Calculated properties

Calculations on MnHf₃S₈ (space group R3̄m, No. 166) with r²SCAN+rVV10 yield an enthalpy of formation of -1.5 eV per atom.

Calculations on Bi₃Ga₅O₁₂ (space group Ia3̄d, No. 230) with HSE06 yield a calculated minimum direct energy gap of 4.56 eV.

Calculations on the (100) surface of tetragonal SrHfO3 (space group I4/mcm) with the study of adsorption in HSE06+D4 (starting from r²SCAN's structures) yield an adsorption energy E_ads of NH₃ calculated using HSE06 with the D4 dispersion correction of -1.35 eV.

With r2SCAN, we obtain for Fe₁₃Ge₂(100) surface (space group P1̄, No. 2) a work function Φ of 4.3 eV.

With r²SCAN+U, we obtain for Mg₄CdFe₃P₁₆O₄₈ (space group P1̄, No. 2) an average volume per atom of 12 A^3/atom.

With RPBE, we obtain for Ni₆CuAl(112) surface (space group P4/mmm, No. 123) (remark: on (112), next to Cu and Ni) a RPBE dissociative adsorption energy of H₂ (adjacent fragments) of -0.85 eV.

With r2SCAN, we obtain for KLuZnSe₃ (space group Cmcm, No. 63) a lowest E_f (antisite pair) of 2.00 eV.

Calculations on Ba₂ZrTiO₆ (space group Fm3̄m, No. 225) with r2SCAN yield a ρ of 6.16 g/cc, an E_hull (compound itself excluded from the hull) of 1 meV atom⁻¹ and a cohesive energy E_c of 6.65 eV per atom.

Calculations on monticellite (calcium magnesium orthosilicate) (space group Pnma, No. 62) with G0W0 from r²SCAN yield a calculated G0W0+SOC direct band gap of 8.02 eV and a calculated energy of the minimum direct gap above E_g in G₀W₀ with SO coupling of 0.00 eV.

With r²SCAN+rVV10, we obtain for the (110) surface of CuInSiTe4 (space group I-4) a surface formation energy of 0.5 J m-2.

With HSE06, we obtain for CsErZnTe₃ (space group Cmcm, No. 63) (remark: 4f moments left out) a magnetization M of 0.0 Bohr magnetons per atom.

Calculations on Sc₂NpO₆ (space group P4₂/mnm, No. 136) with r2SCAN yield a calculated minimum direct energy gap of 2.09 eV.

Calculations on LiCaNi2Ge2 (space group P-3m1) with r2SCAN yield a degree of elongation of the equilibrium particle shape of 1.08, a Wulff shape flatness of 1, an area fraction of the dominant facet family in the Wulff shape of 40 %, an area-averaged γ of the equilibrium crystal shape (ECS) of 1.13 J m-2, a 5 nm particle formation energy of -0.384 eV per atom and a Wulff shape sphericity Ψ of 0.94.

Calculations on Mg₃Ni₂Ga₉(011) surface (space group Immm, No. 71) (spin-unpolarized) with r²SCAN+rVV10 yield a work function Φ of 4.0 eV.

With r²SCAN+rVV10, we obtain for La₂SnTe (space group I4₁/amd, No. 141) an average volume per atom of 35 A^3/atom.

With r²SCAN+rVV10, we obtain for Ca₂Cl₃F (space group C2/c, No. 15) an average volume per atom of 21 A^3/atom.